The (La_Hf + Mg_Hf) complex in ferroelectric orthorhombic hafnium oxide (in its lowest form at each charge) was studied in HSE (remark: not checked against measurements), where its trace of the relaxation volume tensor for q = -1, EF at the VBM equals 12.0 Å3, its Ω_rel for q = -1 with EF at the conduction-band minimum equals 10.6 Å3, its ∂E^f/∂ε_biax, (001) plane, tensile ε > 0, q = -1, EF = VBM equals -168 meV/% and its ∂E_form/∂ε for [100] uniaxial loading with free lateral relaxation, tensile strain positive, charge -1, Fermi energy at the VBM equals -47 meV/%.

The band of the bend of OH bonded to Si (one mode per cell) at the reacting site after the step O-HfCl3* + MeOH → O-HfCl2(OMe)* + HCl (earlier: HfCl4 binds at O-H and loses Cl as HCl) on Q³ α-cristobalite SiO2(101) surface (4.9 SiOH nm⁻²) (1.6 nm² cell) was studied in GGA-PBEsol (remark: such values missed their lab check in r2SCAN+rVV10; the product may have lower forms), where its harmonic frequency equals 1053 cm⁻¹.